DFT-PBE gives Lu2CoGa8 (P4/mmm) a lattice constant a of 4.201 Å and a lattice constant c of 10.98 Å. When Lu2CoGa8 (P4/mmm) is measured, a = 4.178, c = 10.87 Å (Ho2CoGa8 type).

DFT-PBE gives tantalum pentoxide (#55) a lattice constant a of 5.769 Å, a lattice constant b of 12.05 Å and a lattice constant c of 3.613 Å.